a-InGaZnO (In:Ga:Zn = 1:3:6), O atom (neighbours Zn at 1.89 Å (which has 4 O), Zn at 1.90 Å (4 O), Zn at 2.05 Å (4 O), Zn at 2.05 Å (4 O)), quenched structure 7, no defects, broadening of 1 eV, energy axis shifted so the ZnO peak matches experiment; LAK with a full core hole on r²SCAN geometries (remark: not checked against measurements; a learned potential made the glass); O K-edge σ_abs at peak 1 of 3 1.03 Mb; O K-edge absorption cross section at the 2nd of 3 peaks 0.84 Mb; photoabsorption cross-section σ at the 3rd of 3 O K-edge peaks 0.57 Mb
a-InGaZnO (In:Ga:Zn = 1:4:1), O atom (neighbours Ga at 1.80 Å (which has 4 O), Ga at 1.92 Å (6 O), Ga at 1.93 Å (5 O)), quenched structure 2, no defects, broadening of 1 eV, energy axis shifted so the ZnO peak matches experiment; LAK with a full core hole on r²SCAN geometries (remark: not checked against measurements; a learned potential made the glass); O K-edge σ_abs at peak 1 of 2 0.76 Mb; O K-edge absorption cross section at the 2nd of 2 peaks 0.91 Mb
amorphous In-Zn mixed oxide with a molar In-to-Zn ratio of 1:2, O atom (neighbours Zn at 1.99 Å (which has 4 O), In at 2.09 Å (5 O), In at 2.18 Å (6 O)), quenched structure 1, no defects, broadening of 1 eV, energy axis shifted so the ZnO peak matches experiment; LAK with a full core hole on r²SCAN geometries (remark: not checked against measurements; a learned potential made the glass); O K-edge σ_abs at peak 1 of 2 0.91 Mb; O K-edge absorption cross section at the 2nd of 2 peaks 0.76 Mb
a-InGaZnO₄ cooled at a rate of 270 × 10¹² K/s, O atom (neighbours Ga at 1.85 Å (which has 4 O), In at 2.06 Å (5 O), In at 2.14 Å (6 O)), quenched structure 5, no defects, broadening of 1 eV, energy axis shifted so the ZnO peak matches experiment; r²SCAN with half a core hole (remark: not checked against measurements; a learned potential made the glass); O K-edge σ_abs at peak 1 of 3 0.90 Mb; O K-edge absorption cross section at the 2nd of 3 peaks 1.15 Mb; photoabsorption cross-section σ at the 3rd of 3 O K-edge peaks 0.46 Mb
amorphous Ga-Zn mixed oxide with a molar Ga-to-Zn ratio of 1:5, O atom (neighbours Ga at 1.77 Å (which has 3 O), Zn at 1.96 Å (4 O), Zn at 2.02 Å (4 O); 1.86 Å from the defect) at an O vacancy (charge +2; the missing O was bonded to 1 Ga and 2 Zn; nearest metals Zn at 2.0 Å, Ga at 2.0 Å, Zn at 2.5 Å, Zn at 3.2 Å and Ga at 3.2 Å), broadening width 1 eV, energies corrected to reproduce the experimental peak in ZnO; r²SCAN with half a core hole (remark: not checked against measurements; a learned potential made the glass); O K-edge σ_abs at peak 1 of 5 0.83 Mb; O K-edge absorption cross section at the 2nd of 5 peaks 0.82 Mb; photoabsorption cross-section σ at the 3rd of 5 O K-edge peaks 1.09 Mb; cross section at the 4th of 5 maxima in the O K-edge XANES 0.54 Mb; cross section at the 5th of 5 maxima in the O K-edge XANES 0.61 Mb
amorphous Ga-Zn oxide (Ga:Zn = 1:2), O atom (neighbours Ga at 1.86 Å (which has 4 O), Zn at 1.95 Å (4 O), Ga at 2.12 Å (5 O), Zn at 2.15 Å (4 O)), defect-free, quenched sample 1, 1 eV broadening, energy scale calibrated to ZnO's measured peak; r²SCAN with half a core hole (remark: not checked against measurements; a learned potential made the glass); O K-edge σ_abs at peak 1 of 2 1.32 Mb; O K-edge absorption cross section at the 2nd of 2 peaks 0.63 Mb
amorphous Ga-Zn oxide (Ga:Zn = 5:1), O atom (neighbours Ga at 1.82 Å (which has 4 O), Ga at 1.91 Å (4 O), Ga at 2.06 Å (6 O); 2.67 Å from the defect) at an O vacancy (charge 0; the missing O was bonded to 3 Ga; nearest metals Ga at 1.6 Å, Ga at 1.6 Å, Ga at 2.3 Å, Ga at 3.3 Å and Ga at 3.7 Å), 1 eV broadening, energy scale calibrated to ZnO's measured peak; r²SCAN with a full core hole (remark: not checked against measurements; a learned potential made the glass); O K-edge σ_abs at peak 1 of 2 1.42 Mb; O K-edge absorption cross section at the 2nd of 2 peaks 0.58 Mb
amorphous In-Ga mixed oxide with a molar In-to-Ga ratio of 1:2, O atom (neighbours Ga at 1.85 Å (which has 4 O), Ga at 1.87 Å (4 O), Ga at 1.91 Å (4 O); 2.35 Å from the defect) at an O vacancy (charge +2; the missing O was bonded to 4 Ga; nearest metals Ga at 2.1 Å, Ga at 2.1 Å, Ga at 2.1 Å, Ga at 2.2 Å and Ga at 3.3 Å), broadening width 1 eV, energies corrected to reproduce the experimental peak in ZnO; r²SCAN with a full core hole (remark: not checked against measurements; a learned potential made the glass); O K-edge σ_abs at peak 1 of 4 1.03 Mb; O K-edge absorption cross section at the 2nd of 4 peaks 0.95 Mb; photoabsorption cross-section σ at the 3rd of 4 O K-edge peaks 0.81 Mb; cross section at the 4th of 4 maxima in the O K-edge XANES 0.56 Mb
a-InGaZnO (In:Ga:Zn = 2:1:3), O atom (neighbours Ga at 1.85 Å (which has 4 O), Zn at 1.99 Å (4 O), Zn at 2.05 Å (4 O), Zn at 2.06 Å (4 O)), quenched structure 3, no defects, broadening of 1 eV, energy axis shifted so the ZnO peak matches experiment; LAK with a full core hole on r²SCAN geometries (remark: not checked against measurements; a learned potential made the glass); O K-edge σ_abs at peak 1 of 2 1.39 Mb; O K-edge absorption cross section at the 2nd of 2 peaks 1.08 Mb
a-InGaZnO (In:Ga:Zn = 3:2:1), O atom (neighbours Ga at 1.86 Å (which has 4 O), Zn at 1.92 Å (4 O), In at 2.15 Å (5 O); 2.91 Å from the defect) at an O vacancy (charge 0; the missing O was bonded to 3 In; nearest metals In at 1.7 Å, In at 2.0 Å, In at 2.3 Å, Ga at 3.0 Å and Ga at 3.5 Å), broadening width 1 eV, energies corrected to reproduce the experimental peak in ZnO; r²SCAN with half a core hole (remark: not checked against measurements; a learned potential made the glass); O K-edge σ_abs at peak 1 of 3 1.12 Mb; O K-edge absorption cross section at the 2nd of 3 peaks 1.17 Mb; photoabsorption cross-section σ at the 3rd of 3 O K-edge peaks 0.57 Mb
amorphous In-Zn mixed oxide with a molar In-to-Zn ratio of 1:1, O atom (neighbours Zn at 1.89 Å (which has 4 O), Zn at 1.96 Å (5 O), In at 2.06 Å (5 O)), quenched structure 5, no defects, broadening of 1 eV, energy axis shifted so the ZnO peak matches experiment; r²SCAN with half a core hole (remark: not checked against measurements; a learned potential made the glass); O K-edge σ_abs at peak 1 of 3 0.87 Mb; O K-edge absorption cross section at the 2nd of 3 peaks 1.09 Mb; photoabsorption cross-section σ at the 3rd of 3 O K-edge peaks 0.56 Mb
a-InGaZnO (In:Ga:Zn = 1:1:4), O atom (neighbours Zn at 1.93 Å (which has 4 O), Zn at 1.99 Å (4 O), Zn at 2.00 Å (4 O), Zn at 2.05 Å (4 O)), quenched structure 6, no defects, broadening of 1 eV, energy axis shifted so the ZnO peak matches experiment; r²SCAN with a full core hole (remark: not checked against measurements; a learned potential made the glass); O K-edge σ_abs at peak 1 of 2 1.28 Mb; O K-edge absorption cross section at the 2nd of 2 peaks 0.41 Mb
a-InGaZnO (In:Ga:Zn = 2:3:1), O atom (neighbours Ga at 1.91 Å (which has 4 O), Ga at 2.12 Å (4 O), In at 2.15 Å (5 O), In at 2.57 Å (6 O); 2.4 Å from the defect) at an O vacancy (charge 0; the missing O was bonded to 2 In and 2 Ga; nearest metals In at 1.9 Å, Ga at 1.9 Å, Ga at 2.4 Å, In at 2.4 Å and In at 3.6 Å), broadening width 1 eV, energies corrected to reproduce the experimental peak in ZnO; LAK with a full core hole on r²SCAN geometries (remark: not checked against measurements; a learned potential made the glass); O K-edge σ_abs at peak 1 of 3 1.22 Mb; O K-edge absorption cross section at the 2nd of 3 peaks 0.86 Mb; photoabsorption cross-section σ at the 3rd of 3 O K-edge peaks 0.67 Mb
a-InGaZnO (In:Ga:Zn = 1:1:2), O atom (neighbours Zn at 1.88 Å (which has 4 O), Zn at 1.98 Å (4 O), Zn at 2.01 Å (4 O), In at 2.27 Å (5 O)), quenched structure 7, no defects, broadening of 1 eV, energy axis shifted so the ZnO peak matches experiment; LAK with a full core hole on r²SCAN geometries (remark: not checked against measurements; a learned potential made the glass); O K-edge σ_abs at peak 1 of 5 0.94 Mb; O K-edge absorption cross section at the 2nd of 5 peaks 0.79 Mb; photoabsorption cross-section σ at the 3rd of 5 O K-edge peaks 0.52 Mb; cross section at the 4th of 5 maxima in the O K-edge XANES 0.58 Mb; cross section at the 5th of 5 maxima in the O K-edge XANES 0.45 Mb
amorphous Ga-Zn mixed oxide with a molar Ga-to-Zn ratio of 1:1, O atom (neighbours Ga at 1.81 Å (which has 4 O), Ga at 1.92 Å (5 O), Zn at 1.94 Å (4 O)), quenched structure 3, no defects, broadening of 1 eV, energy axis shifted so the ZnO peak matches experiment; LAK with a full core hole on r²SCAN geometries (remark: not checked against measurements; a learned potential made the glass); O K-edge σ_abs at peak 1 of 3 1.19 Mb; O K-edge absorption cross section at the 2nd of 3 peaks 0.84 Mb; photoabsorption cross-section σ at the 3rd of 3 O K-edge peaks 0.79 Mb
a-Ga₂O₃, O atom (neighbours Ga at 1.90 Å (which has 4 O), Ga at 1.90 Å (4 O), Ga at 1.98 Å (5 O)), quenched structure 8, no defects, broadening of 1 eV, energy axis shifted so the ZnO peak matches experiment; LAK with a full core hole on r²SCAN geometries (remark: not checked against measurements; a learned potential made the glass); O K-edge σ_abs at peak 1 of 3 1.17 Mb; O K-edge absorption cross section at the 2nd of 3 peaks 0.87 Mb; photoabsorption cross-section σ at the 3rd of 3 O K-edge peaks 0.42 Mb